First-principles data

Task: estimate the r2SCAN meta-GGA result for high quartz (SiO2).
Answer: total-energy difference E − E_P41212 2.03 meV per atom